{"compound": "PtAuZn", "space_group": "I4mm, tetragonal", "method": "r2SCAN", "cell volume per atom [Å³ per atom]": 15.3}